First-principles data

SnSi₂ (space group #156), (0001) biaxial strain, ε_∥ = +3.6%, ε_⊥ = 0 / r²SCAN (remark: doubtful: the gap is so narrow that the bands may be crossed or inverted) / computed energy gap: 0.1 eV
beta-Cr₂P₂O₇ / MACE-MPA-0 (machine-learned potential) (remark: not the ground state; without LO-TO splitting) / ω_max(Γ): 1061 cm⁻¹
CaZn4Se4Te (space group Imm2) / GGA-PBEsol / atomic volume: 26 Å3/atom
Sn₂PbSi (space group #122), [110] axis strained uniaxially by +2% / GGA-PBEsol / atomic volume: 32 Å3/atom
AgNbMoAl (space group #99) / LAK / N(E) within ~0.2 eV of E_F: 0.771 states/eV per atom / average v_F: 3.170 10⁵ m/s
Hf2S (space group P63/mmc), +1.2% biaxial strain in the (10-10) plane / HSE12s+SOC / strain energy per atom: 5.109 meV/atom / average in-plane stress (σ_xx + σ_yy)/2 (tensile > 0): 3.437 GPa
CdTiSO6 (space group P312) / PET-OMAD-S+D3(BJ) (machine-learned potential) / bulk modulus K: 147 GPa
Cs2Ag2HfSe3S (space group P1) / r²SCAN / lowest optical-branch frequency at the BZ center (negative for an imaginary mode): 28.08 cm⁻¹ / relative permittivity ε_r (electronic contribution, averaged over directions): 4.521 / zero-frequency electronic refractive index (directional average): 2.126